First-principles data

| formula | space group | system | theory | remark | result |
|---|---|---|---|---|---|
| β-Si3N4(0001) with 6.0 × 10¹⁴ NH2/cm² and 6.0 × 10¹⁴ NH/cm² | - | etch step (*N)2(*NH)Ti(NH2) + HCl(g) → (*N)2(*NH)TiCl + NH3(g) (HCl replacing NH2; Ti in place of the reacting Si atom), cell area 1.50 nm² | HSE06-D3(BJ)//r2SCAN+rVV10 with a ωB97M-V cluster correction | not checked against measurements | overall reaction energy (isolated reactants to isolated products) -1.29 eV; reaction energy ΔEr (free reactants to adsorbed products, desorption excluded) -1.44 eV; desorption energy of the gas-phase product 0.14 eV |
| the gas-phase dissociative ionization e⁻ + Hf(NMe2)(OH)3 → Hf(OH)3 + NMe2⁺ (rearranged) + 2 e⁻ | - | - | B2GP-PLYP-D3(BJ)//ωB97X-D3(BJ) | not checked against measurements | 0 K thermochemical threshold energy 9.76 eV |
| decomposition of CH3C* into CH2C* and H* over Ni/Si-terminated NiSi(010) (lattice constants ordered b < a < c) | - | - | harmonic transition-state theory on RPBE//rev-vdW-DF2 | - | log10(kf/s⁻¹) at 200 °C 5.9; log10(kf/s⁻¹) at 300 °C 7.0; log10(kf/s⁻¹) at 400 °C 7.8; log10 of the reverse rate coefficient in s⁻¹ per surface site at 300 °C, for unit coverages of the reacting species 6.4 |
| an N vacancy with added 2 H near the interface of Al2O3 on Al0.25Ga0.75N(0001) | - | 1.5 Å into the Al0.25Ga0.75N from interface 1, the Ga face, (0001), of Al0.25Ga0.75N against Al2O3 | HSE06 | one site in one model | net spin magnetic moment in charge state -3 0.00 Bohr magnetons |
| 4H-SiC | P63mc | S at the C position complexed with interstitial C, at the h site of C, total magnetic moment 0 μ_B for q = 0 and 1 μ_B for q = -1 | DD-r2SCAN | it has rearranged away from the named sites; such values missed their lab check | vertical photoionization energy for electron emission from charge state -1 0.94 eV; classical (Franck-Condon) emission energy for radiative hole capture at charge -1 2.56 eV |
| wurtzite AlN | - | Y at the Al position complexed with an Al vacancy defect, charge -2, spin 1/2, about Cs symmetry, nucleus: Al with 4 N at 1.86 to 1.92 Å, 1.86 Å from the atom with the most spin, mean of 2 alike | DD-PBE0 on HSE06 geometries | the isotropic part lacks core polarization | isotropic hyperfine parameter a for ²⁷Al -28.1 MHz; axial part b of the aluminum-27 hyperfine interaction (A∥ = A_iso + 2b) 0.86 MHz |
| initially bare ZrN(100), after adsorbing 19.1 F per nm² | - | removal of one surface atom as NF3(g), 0.84 nm² cell | rev-vdW-DF2//r2SCAN+rVV10 | not checked against measurements; a rebuilt layer, which a real surface needn't reach; an upper bound; the slab may be too thin | ΔE_rem (minimum over sites found, any ligands supplied by the surface) 9.80 eV |
| antipolar orthorhombic (Pbca) ZrO2 with Ce on 12.5% of the cation sites | - | clamped to the polar phase's (111) plane at +2% biaxial strain, in its own lowest orientation, one quasi-random Zr28Ce4O64 cell | r2SCAN | not checked against measurements | shortest lattice parameter of the pseudocubic cell 5.158 angstrom; pseudocubic lattice parameter bpc, with apc ≤ bpc ≤ cpc 5.191 angstrom; longest edge of the pseudocubic cell 5.351 angstrom |
| pristine (100) facet of Cu | - | ordered monolayer of C6H6O (R-OH → RO* + ½ H2, R = phenyl), surface density 5.26 molecules per nm², 2 in each cell | rev-vdW-DF2 | not checked against measurements | SAM formation energy per molecule vs the unfunctionalized surface and gas-phase precursor (negative if exothermic) -0.69 eV; reaction energy per unit area relative to the uncoated surface and gas-phase molecules (negative = favorable) -3.6 eV/nm²; bare-surface work function Φ0 4.81 eV |
| tetragonal HfSiO4 | I41/amd | P at the Si position complexed with Ti at the Hf position, charge -1, spin 1, about Cs symmetry, nucleus: Ti with 7 O at 2.13 to 2.46 Å, part of the defect and with the most spin | r2SCAN on HSE06 geometries | transition-metal guests' couplings missed their lab check; much of the isotropic part may be the PAW potential's error; the orbital term is left out, and may be large; in a test radical the isotropic part was over 25% off the all-electron value | isotropic hyperfine parameter a for ⁴⁷Ti 24.1 MHz |
| reaction SiH3CH3* → CH3* + SiH3* on Si-terminated CoSi2(111) precovered with 5.4 CH3 per nm² | - | supercell area of 1.12 nm² | optB88-vdW//rev-vdW-DF2 | the same calculation in rev-vdW-DF2 missed its lab check on clean surfaces' barriers; the surface itself rearranges; the layer rearranges into a lower form than its reference | reverse barrier referenced to the products adsorbed separately 2.62 eV |
| trigonal Ta2N | P-3m1 | freestanding NW (wire axis ∥ [0001], D = 1.02 nm), 30 atoms/cell, cell formula Ta20N10 | r2SCAN | magnetic here, unlike the bulk, perhaps spuriously; functionals differ widely on its moments | max. site magnetic moment 0.22 Bohr magnetons; minimum local magnetic moment (negative if antiparallel to the largest) -0.17 Bohr magnetons; signed sum of atomic magnetic moments in the 30-atom cell 1.18 Bohr magnetons |
| chlorinated rutile TiO2(110), with 2.6 terminal Cl and 2.6 bridging Cl per nm² | - | C atom (bonded to 3 H and O) of intact adsorbed MeOH, surface coverage 0.87 nm⁻² | r2SCAN ΔSCF on r2SCAN+rVV10 geometries | not checked against measurements | BE(C 1s) − BE(1s of C bonded to 3 H and O in gaseous MeOH) 0.11 eV; initial-state part of the C 1s shift (relative to C bonded to 3 H and O in gaseous MeOH) 1.84 eV; final-state (screening) part of the C 1s shift (relative to C bonded to 3 H and O in gaseous MeOH) -1.73 eV |
| magnesium-doped Hf0.5Zr0.5O2 in the polar Pca2_1 phase, Mg on 6.25% of cation sites with compensating V_O on 3.12% of O sites | - | (001) film, 0% biaxial strain, Hf15Zr15Mg2O62 SQS cell, homogeneous polarization switching with polar and spacer layers interchanged | PBEsol | not checked against measurements | barrier height for polarization switching 50.2 meV per formula unit; ΔE between final and initial polarization states, E_final − E_initial, with dopants kept on their original sites 39.0 meV per formula unit; Psp (half the switching charge along c) 45.7 μC/cm2 |
| a shorted capacitor of wurtzite Al0.67Sc0.33N (0001) between Mo(110) electrodes | - | 8 cation planes thick, ordered alloy with zigzag chains of the rarer cation, bcc Mo strained to fit the film, single domain, with Ga in place of all the outermost cations at its top interface, at the bottom electrode | PBEsol with a finer k-mesh on r2SCAN+rVV10 geometries | the same calculation in r2SCAN+rVV10 missed its lab check; an interface reacted; includes any change in the interface's bonding | n-type SBH difference between polarization states (away from minus toward the electrode) -0.51 eV |
| vapor-phase abstraction reaction of Ta(CH3O)5 with fluorine atoms producing Ta(CH3O)4(HCHO) and HF | - | - | ωB97M-V//ωB97X-D3(BJ) | this method missed its lab check on activation energies; the saddle lies below the separated products | 298 K activation enthalpy for the doublet channel measured from the separated-reactant asymptote -193.8 kJ/mol |
| NbN | P-6m2 | F trapped at a vacancy of N, F next to 6 Nb and 8 N | r2SCAN | - | nearest F–Nb separation 2.32 angstrom; nearest F–N separation 2.90 angstrom; distance from F to the nearest ideal N lattice site (vacant) 0.00 angstrom |
| cubic In2O3 | - | Ga at the In position complexed with Zn at the In position, charge 0, spin 1/2, on the In site with 6 O at a mean 2.18 Å and the In site with 6 O at a mean 2.19 Å, about C1 symmetry, nucleus: In with 6 O at 2.13 to 2.27 Å, 4.83 Å from the atom with the most spin | DD-PBE0 on HSE06 geometries | a lower, rearranged state exists; the sign means little, as η is near 1 | e²Qq/h of ¹¹⁵In 99.2 MHz |
| Ru(10-10) with 9.8 O per nm² on its terrace | - | etch step *RuO + *O → RuO2(g) (the Ru is an adatom, and takes O from the terrace), 0.92 nm² cell | r2SCAN+rVV10 | not checked against measurements; another form of the site takes a further ligand with no barrier; r2SCAN+rVV10's magnetism here may be an artefact | surface reaction energy before product desorption 0.01 eV; reaction energy to the adsorbed product in its lowest form found -1.44 eV |
| interstitial Cl in a non-crystalline In-Ga-Zn mixed oxide (In:Ga:Zn = 2:3:1 by moles of metal) | - | site-averaged | r2SCAN | a learned potential made the glass; not checked against measurements; a lower hop is often missed; one hop doesn't show how mobile it is | minimum Ea for a single Cl hop (q = -1) 1.13 eV |
| amorphous In-Ga mixed oxide with a molar In-to-Ga ratio of 1:2 | - | O atom (neighbours Ga at 1.87 Å (which has 4 O), In at 2.06 Å (7 O), In at 2.18 Å (6 O); 3.84 Å from the defect) at an O vacancy (charge 0; the missing O was bonded to 1 In and 2 Ga; nearest metals Ga at 1.5 Å, In at 1.5 Å, Ga at 2.5 Å, Ga at 3.3 Å and In at 3.4 Å) | HSE06 on r2SCAN geometries | such values missed their lab check; a learned potential made the glass | ¹⁷O NMR quadrupolar coupling parameter C_Q 3.35 MHz; quadrupolar asymmetry 0.61 |
| In-Ga-Zn oxide (amorphous, 1:4:1 metal atomic ratio) | - | O atom (of a hydroxyl; neighbours Ga at 1.85 Å (which has 4 O), In at 2.22 Å (6 O); H at 0.969 Å; 0.97 Å from the defect) at interstitial H (charge +1; as a hydroxyl; nearest metals Ga at 2.5 Å, In at 2.7 Å, Ga at 2.8 Å, In at 3.1 Å and Ga at 3.2 Å) | r2SCAN with a full core hole | such values missed their lab check; a learned potential made the glass | oxygen K-edge absorption threshold shift ΔE relative to the same atom in the absence of the defect 2.17 eV; O K-edge absorption centroid shift relative to the same atom without the defect 0.90 eV |
| sublimation 1/2 Al2(hmds)2(Me)2(NH2)2(s) → AlC7H23N2Si2(g) | - | molecular crystal, space group P21/c, Z = 2 in the primitive cell, hypothetical structure based on the Ga analogue | rev-vdW-DF2 | this method missed its lab check on differences between like compounds | zero-point contribution to ΔH_sub -9.9 kJ/mol |
| freestanding graphene | - | one impact of a neutral 5 eV Cl atom, incident along the normal, aimed at a point 0.1 Å from the highest C atom, on a line that passes 0.10 Å from C at the top and 1.36 Å from C at the top, slab at 0 K, at the moment of the greatest force on the projectile | PBEsol on r2SCAN geometries | not checked against measurements; one trajectory, not a mean | E_pot − E_pot(slab at rest, projectile at ∞) 2.34 eV |
| In-Ga-Zn oxide (amorphous, 1:3:2 metal atomic ratio) | - | In atom (neighbours O at 2.08, 2.09, 2.10, 2.13 and 2.22 Å; nearest metal Zn at 3.11 Å), melt-quench model no. 6, without defects | r2SCAN | not checked against measurements; a learned potential made the glass | initial-state In 1s core-level binding energy shift relative to the In average in the defect-free film 0.01 eV |
| H-terminated Ge(111) (one H per surface Ge atom) | - | etch step (*Ge)GeHF2 + HCl(g) → *GeH + GeHClF2(g) (HCl breaking the last Ge-Ge back bond), cell area 1.25 nm² | HSE06-D3(BJ)//r2SCAN+rVV10 with a ωB97M-V cluster correction | r2SCAN+rVV10 missed its lab check on barriers | intrinsic activation barrier (referenced to the adsorbed reactants) 1.88 eV; transition-state energy relative to the separated reactants 1.61 eV; reverse barrier from the adsorbed products 1.81 eV |
| gaseous Nb(NMe2) | - | name: (dimethylamido)niobium | binary-encounter-Bethe (BEB) theory on G0W0 levels//ωB97X-D3(BJ) | not checked against measurements | electron-impact total ionization cross section (TICS) at 50 eV 16.5 Å²; electron-impact total ionization cross section (TICS) at 70 eV 16.7 Å²; electron-impact total ionization cross section (TICS) at 100 eV 15.8 Å²; electron-impact total ionization cross section (TICS) at 200 eV 12.1 Å²; electron-impact total ionization cross section (TICS) at 500 eV 6.97 Å²; electron-impact total ionization cross section (TICS) at 1000 eV 4.19 Å² |
| TiN(111) surface with every next-layer N site occupied by NH | - | reaction N-H* + BCl3 → N-BCl2* + HCl (first ligand exchange), 0.93 nm² supercell | RPBE//r2SCAN+rVV10 | not checked against measurements; that state lies past the path's highest saddle | ΔE_ads before reaction (negative if bound) 0.16 eV |
| In-Ga-Zn oxide (amorphous, 3:1:1 metal atomic ratio) | - | O atom (bonded to 1 In, 1 Ga and 1 Zn; 2.76 Å from the defect) at an O vacancy with one H 2.9 Å away (charge -1; as H on metal; the missing O was bonded to 2 In, 1 Ga and 1 Zn; the metals nearest to the vacant site are In at 1.4 Å, Ga at 1.7 Å, In at 2.5 Å, Zn at 2.5 Å and In at 3.6 Å) | HSE06 on r2SCAN geometries | such values missed their lab check; a learned potential made the glass; metals trap two of the electrons, and in HSE06 such forms are almost never as stable as charge +1 | ¹⁷O NMR quadrupolar coupling parameter C_Q 4.31 MHz |
| gas-phase dissociative electron attachment e⁻ + BCl2(iPr-amd) → BCl(iPr-amd)⁻ + Cl | - | iPr-amd: N,N'-diisopropylacetamidinato | ωB97M-V//ωB97X-D3(BJ) | not checked against measurements | 0 K thermochemical threshold energy 3.93 eV |
| Ni2Si | Pnma | Nb on Si's site, rich limits set by the pure elements or spontaneous vacancies, ignoring other compounds | optB86b-vdW on r2SCAN geometries | not checked against measurements | dissolution energy of Nb from bulk Nb (Ni-rich) 0.14 eV; dissolution energy of Nb from bulk Nb (Si-rich) 1.75 eV |
| reaction Ni(Me-amd)2(g) + 4 Zn(C2H5)2(g) → Ni(s) + 4 Zn(g) + 10 C2H4(g) + 4 HCN(g) + 7 H2(g) | - | Me-amd: N,N'-dimethylacetamidinate | ωB97M(2) with measured sublimation enthalpies | the same calculation in ωB97M-V missed its lab check | heat of reaction at 298 K (ΔH) 14.44 eV |